Crystal; Space group; System; Theory; Remark; Result
2H-aluminium nitride; -; Fe_Al, charge -1, spin 2, about Cs symmetry, nucleus: N with 3 Al at 1.84 Å and 1 Fe at 2.08 Å, 2.08 Å from the atom with the most spin; PBEsol on HSE06 geometries; not a gapped ground state in this method; "¹⁴N isotropic hyperfine coupling constant 2.44 MHz; ¹⁴N dipolar HFCC A_dip (A∥ = A_iso + 2A_dip) 0.62 MHz; ¹⁴N quadrupole coupling constant e²qQ/h -0.33 MHz; local spin population from Voronoi analysis 0.090 electrons"
BN; F-43m; C on B's site next to Mg on B's site, charge -1, spin 1/2, about C1 symmetry, nucleus: N with 1 C at 1.40 Å, 2 B at 1.50 to 1.54 Å and 1 Mg at 1.84 Å, 1.4 Å from the atom with the most spin; r2SCAN on HSE06 geometries; "this charge is never the stable one; in a test radical the isotropic part was over 25% off the all-electron value"; "¹⁴N isotropic hyperfine coupling constant -6.03 MHz; ¹⁴N dipolar HFCC A_dip (A∥ = A_iso + 2A_dip) 1.18 MHz"
wurtzite gallium mononitride; -; Pd_Ga, charge 0, spin 3/2, about C3v symmetry, nucleus: N with 3 Ga at 1.93 to 1.94 Å and 1 Pd at 2.09 Å, 2.09 Å from the atom with the most spin, mean of 4 alike; HSE; -; "¹⁴N isotropic hyperfine coupling constant 11.4 MHz; ¹⁴N dipolar HFCC A_dip (A∥ = A_iso + 2A_dip) 4.23 MHz; ¹⁴N quadrupole coupling constant e²qQ/h 0.97 MHz; EFG asymmetry parameter η 0.03; local spin population from Voronoi analysis 0.327 electrons; integrated s spin density inside the atomic PAW sphere 0.015 electrons"